First-principles data

We ran r2SCAN+rVV10 on ordered Ba0.5Sr0.5Te2 (space group No. 125) (T/K = 300) and found that its lattice thermal conductivity within one 100 nm grain (a) is 1.2 W/(m K), its lattice thermal conductivity within one 100 nm grain (b) is 1.2 W/(m K) and its lattice thermal conductivity within one 100 nm grain (c) is 1.0 W/(m K). When Zn3B7O13F (space group R3c) (at 300 K) is calculated with DFT-r2SCAN, the lattice thermal conductivity within one 100 nm grain (a) is 3.4 W/(m K), the lattice thermal conductivity within one 100 nm grain (b) is 3.4 W/(m K) and the lattice thermal conductivity within one 100 nm grain (c) is 3.6 W/(m K). We ran r2SCAN+rVV10 on FeVSe2 (space group P-4m2) (at 600 K) (remark: metallic, and in good metals electrons carry most of the heat; the lattice part leaves out scattering by electrons, so may be too high) and found that its lattice thermal conductivity within one 100 nm grain (a) is 4.7 W/(m K), its lattice thermal conductivity within one 100 nm grain (b) is 4.7 W/(m K) and its lattice thermal conductivity within one 100 nm grain (c) is 0.56 W/(m K). When YAgCr2O8 (space group No. 82) (T/K = 600) is calculated with DFT-r2SCAN, the lattice thermal conductivity within one 100 nm grain (a) is 1.5 W/(m K), the lattice thermal conductivity within one 100 nm grain (b) is 1.5 W/(m K) and the lattice thermal conductivity within one 100 nm grain (c) is 1.1 W/(m K). When Co3V2O8 (space group Cmc21) (at 300 K) is calculated with r2SCAN+U, the lattice thermal conductivity within one 100 nm grain (a) is 4.5 W/(m K), the lattice thermal conductivity within one 100 nm grain (b) is 3.6 W/(m K) and the lattice thermal conductivity within one 100 nm grain (c) is 4.7 W/(m K). We ran DFT-r2SCAN on GaRhF6 (space group No. 148) (T/K = 300) and found that its lattice thermal conductivity within one 100 nm grain (a) is 9.7 W/(m K), its lattice thermal conductivity within one 100 nm grain (b) is 9.7 W/(m K) and its lattice thermal conductivity within one 100 nm grain (c) is 14 W/(m K). When CuGa2AsS2 (space group No. 119) (T/K = 600) is calculated with DFT-r2SCAN, the lattice thermal conductivity within one 100 nm grain (a) is 3.0 W/(m K), the lattice thermal conductivity within one 100 nm grain (b) is 3.0 W/(m K) and the lattice thermal conductivity within one 100 nm grain (c) is 1.6 W/(m K). When perovskite sodium nickel fluoride (T/K = 300) is calculated with r2SCAN+U, the lattice thermal conductivity within one 100 nm grain (a) is 3.0 W/(m K), the lattice thermal conductivity within one 100 nm grain (b) is 3.1 W/(m K) and the lattice thermal conductivity within one 100 nm grain (c) is 2.9 W/(m K). We ran r2SCAN+rVV10 on MnAsS4 (space group No. 12) (T/K = 600) (remark: metallic, and in good metals electrons carry most of the heat; the lattice part leaves out scattering by electrons, so may be too high) and found that its lattice thermal conductivity within one 100 nm grain (a) is 0.77 W/(m K), its lattice thermal conductivity within one 100 nm grain (b) is 7.4 W/(m K) and its lattice thermal conductivity within one 100 nm grain (c) is 7.3 W/(m K). We ran r2SCAN+rVV10 on SnBSe3 (space group P1) (at 300 K) and found that its lattice thermal conductivity within one 100 nm grain (a) is 1.1 W/(m K), its lattice thermal conductivity within one 100 nm grain (b) is 0.67 W/(m K) and its lattice thermal conductivity within one 100 nm grain (c) is 0.71 W/(m K). We ran r2SCAN+U on Ba4CaMn2MoO12 (space group No. 160) (T/K = 300) and found that its lattice thermal conductivity within one 100 nm grain (a) is 1.2 W/(m K), its lattice thermal conductivity within one 100 nm grain (b) is 1.2 W/(m K) and its lattice thermal conductivity within one 100 nm grain (c) is 1.2 W/(m K). We ran DFT-r2SCAN on TaO(AsO4) (space group P4/n) (at 600 K) and found that its lattice thermal conductivity within one 100 nm grain (a) is 3.9 W/(m K), its lattice thermal conductivity within one 100 nm grain (b) is 3.9 W/(m K) and its lattice thermal conductivity within one 100 nm grain (c) is 4.1 W/(m K).